Computed values

At the r²SCANh level, monoclinic BaBiAs2 (C2/m) shows a net moment of 0.00 μB/atom.
According to r2SCAN meta-GGA, orthorhombic Sr2Sn (Pnma) (temperature: 300) has a lattice thermal conductivity in its best direction at 300 K by the Boltzmann equation in r2SCAN of 1.08 W/(m K), a mean lattice thermal conductivity with one isotope of each element at 300 K by the Boltzmann equation in r2SCAN of 1.06 W/(m K), a share of the heat-carrying phonons' scattering that is by four-phonon collisions at 300 K by the Boltzmann equation in r2SCAN of 9.0 %, a free path beyond which half of the heat is carried at 300 K by the Boltzmann equation in r2SCAN of 11.5 nm, a lattice thermal conductivity along a at 300 K by the Boltzmann equation in r2SCAN of 1.02 W/(m K) and a lattice thermal conductivity along b at 300 K by the Boltzmann equation in r2SCAN of 1.08 W/(m K).
At the r2SCAN meta-GGA level, orthorhombic Sc6MgRu5 (Immm) shows a shear modulus of 51 GPa and a Young's modulus of 134 GPa.
At the r2SCAN meta-GGA level, orthorhombic Ti2TaSn (Cmcm) shows a shear modulus of 64 GPa and a Young's modulus of 168 GPa.
At the r²SCAN+rVV10, against HSE06's band edges level, a Mo atom occupying a Sb lattice site in triclinic Sb(N3)3 (P-1) shows a defect's donor level, below the conduction-band bottom of 1.62 eV, a defect's acceptor level, above the valence-band top of 1.70 eV and a defect's deepest level, from the nearer band edge of 1.62 eV.
At the DFT (PBEsol) level, tetragonal Ru5Rh4 (I4/mmm) shows a calculated band gap of 0.00 eV.
According to the study of doping limits (r²SCAN+rVV10, against HSE06's band edges), monoclinic Rb2MoO4 has a p-type doping limit above the valence-band top of 1.24 eV.
At the r2SCAN meta-GGA level, hexagonal TmFe6Sn6(10-11) (P6/mmm) shows a work function of 4.42 eV.
At the r²SCAN+U level, Sr2YCu2NbO8 (P4/mmm) shows a density of 5.80 g/cm³ and an energy above competing phases of 45 meV/atom.
At the DFT (PBEsol) level, tetragonal HfIr2 (I4_1/amd) shows an energy of formation of -0.84 eV/atom.
According to HSE06 hybrid DFT, orthorhombic ordered Sc0.5Ga0.5N (Pmc2_1) has a calculated least direct gap of 3.76 eV, a density of 4.64 g/cm³ and an energy above competing phases of 197 meV/atom.
At the r2SCAN meta-GGA level, monoclinic Na3InS3(111) (C2/c) shows a surface energy of 0.33 J/m2.
At the r²SCAN+rVV10 level, monoclinic Ag2Ga2Te3S(110) (C2) shows a semilocal electron affinity of 4.31 eV and a semilocal ionisation energy of 5.25 eV.
According to r2SCAN meta-GGA, orthorhombic Pt5ZnGa2 (Cmmm) has a shear modulus of 78 GPa and a Young's modulus of 209 GPa.
According to a learned potential, on slabs that it relaxed and DFT didn't, trigonal NaMnCrF6 (P321) has a mean surface energy of the equilibrium shape, from slabs that a learned potential relaxed and DFT didn't of 0.67 J/m², a share of the equilibrium shape on its main form of face, from slabs that a learned potential relaxed and DFT didn't of 47 %, a flatness of the equilibrium shape, from slabs that a learned potential relaxed and DFT didn't of 1.45, an elongation of the equilibrium shape, from slabs that a learned potential relaxed and DFT didn't of 1 and a sphericity of the equilibrium shape, from slabs that a learned potential relaxed and DFT didn't of 0.93.
At the HSE06 hybrid DFT level, AgCuZnSiTe4 (I-4) shows a net moment of 0.00 μB/atom.
At the r2SCAN meta-GGA level, orthorhombic SrFeSbO5 (Pbam) shows a mean surface energy of the equilibrium shape of 0.85 J/m², a flatness of the equilibrium shape of 1.65, an elongation of the equilibrium shape of 1.151 and a formation energy of a 5 nm particle of -1.960 eV per atom.
According to r²SCAN+U, BaNpO4 (Pbcm) has a net moment of 0.00 μB/atom.
According to HSE06 hybrid DFT, Ruddlesden–Popper Sr3Ti2O7 (I4/mmm) has an energy of formation of -3.21 eV/atom.
At the r²SCAN+rVV10 level, Y6GaS5 (C2/m) shows a shear modulus of 58 GPa and a Young's modulus of 142 GPa.
According to the study of adsorption in BEEF-vdW (on RPBE's structures), L10 NiCu(101) has a spread of the adsorption energy of COOH over BEEF-vdW's ensemble of 0.22 eV, a spread of the adsorption energy of COOH less that of HCOO over BEEF-vdW's ensemble of 0.16 eV and a spread of the adsorption energy of HCOO over BEEF-vdW's ensemble of 0.26 eV.
According to r2SCAN meta-GGA, hexagonal Ta2FeAl3 (P6_3/mmc) has a mean energy of a set of vacancies of 2.35 eV.
According to r2SCAN meta-GGA, orthorhombic Ni4Si(131) (Cmmm) has a work function of 4.63 eV.
According to HSE06 hybrid DFT, AgGe2SbTe4 (Pm) has a calculated band gap of 0.00 eV.
At the r²SCAN+U+rVV10 level, CrCl2F (Immm) shows a largest atomic moment of 2.41 μB, a magnetisation of 0.00 T and a lead of parallel spins over the best other order of -21 meV per magnetic atom.
At the the study of a defect (r²SCAN, against HSE06's band edges) level, interstitial H in weberite-type La3TaO7 shows a defect's formation energy in mid-gap, under the growth that favours it of 0.41 eV.
At the r2SCAN meta-GGA level, Sc4Pt3Cu (Pm) shows an energy of formation of -1.07 eV/atom.
At the r2SCAN meta-GGA level, cubic Ta6AlSb (Pm-3) shows a volume of 17.9 Å³/atom.
At the r2SCAN meta-GGA level, CdZnS2 (I-42d) shows a shear modulus of 25 GPa and a Young's modulus of 66 GPa.
At the r2SCAN meta-GGA level, monoclinic Cu2NiSnO4 (C2/m) shows a bulk modulus of 147 GPa.
At the r2SCAN meta-GGA level, Lu2Co2Al (Immm) shows an elongation of the equilibrium shape of 1.01, a flatness of the equilibrium shape of 1.19, a mean surface energy of the equilibrium shape of 1.55 J/m², a formation energy of a 5 nm particle of -0.124 eV per atom and a sphericity of the equilibrium shape of 0.95.
According to r2SCAN meta-GGA, Ta24Al6C18Cl (P-62m) (no spin) has an energy of formation of -0.56 eV/atom.